{"compound": "CrPb–a-Al2O3 interface", "method": "r²SCAN", "remark": "a learned potential made the glass", "workfunction of the detached gate metal [eV]": 4.004, "work of separation W_sep without relaxation [J/m2]": 0.310}
{"compound": "crystalline Ni3Re–a-ZrO2 interface, interfacial oxygen 7 nm⁻²", "method": "r²SCAN", "remark": "a learned potential made the glass", "workfunction of the detached gate metal [eV]": 6.151, "work of separation W_sep without relaxation [J/m2]": 2.269}